Simulation summary

freestanding Hf0.5Zr0.5O2 membrane with (001) faces and 6 cation layers, derived from the monoclinic P21/c polymorph, Hf and Zr in alternate planes, at -1.5% biaxial strain, bare
functional: PBEsol on r2SCAN+rVV10 geometries
remark: not checked against measurements
surface energy (mean of both faces, relative to the equally strained crystal): 1.56 J/m²
energy relative to the bulk monoclinic (P21/c) phase without strain: 437.2 meV per cation
energy of the equally strained crystal that it was cut from relative to the bulk monoclinic (P21/c) phase without strain: 17.8 meV per cation
magnitude of the difference between its faces' vacuum levels: 0.11 eV

a free-standing (010) film of 4 cation layers cut from non-polar orthorhombic (Pbcn) ZrO2, indexed on a 5.0 × 5.6 × 5.2 Å cell, bare
functional: r2SCAN on r2SCAN+rVV10 geometries
remark: not checked against measurements; the Pbcn crystal isn't quite a minimum; it may have no barrier to the lower form; only metastable
surface energy (mean of both faces): 2.58 J/m²
energy relative to the bulk monoclinic (P21/c) phase: 1177.3 meV per cation
magnitude of the difference between its faces' vacuum levels: 0.01 eV

free-standing HfO2 slab (parent phase: polar orthorhombic Pca21, orientation: (011), cation layers: 12), polar axis c, with 3 H2O taken up on each face and 1 × (H⁺ taken off on the positive face and H⁺ added on the negative face) per 37 Å² cell
functional: PBEsol on r2SCAN+rVV10 geometries
remark: not checked against measurements
surface energy (mean of both faces, relative to the crystal and free H2O at 0 K): -0.25 J/m²
energy relative to the bulk monoclinic (P21/c) phase and free H2O at 0 K: 12.5 meV per cation
energy of the crystal that it was cut from relative to the bulk monoclinic (P21/c) phase: 60.0 meV per cation
energy change from the bare film (per cell, taking up H2O, negative if favorable): -10.388 eV

free-standing (100)-cut membrane of rutile-structured SnO2 (P42/mnm) comprising 6 cationic layers, 2×1 cell, with 1 × (O replaced by 2 F) on each face per 30 Å² cell
functional: r2SCAN on r2SCAN+rVV10 geometries
remark: not checked against measurements
surface energy (mean of both faces, relative to the crystal and free HF and H2O at 0 K): 0.67 J/m²
energy relative to the bulk rutile (P42/mnm) phase and free HF and H2O at 0 K: 211.0 meV per cation
energy change from the bare film (per O replaced by 2 F, taking up HF and giving off H2O, negative if favorable): -1.490 eV
magnitude of the difference between its faces' vacuum levels: 0.00 eV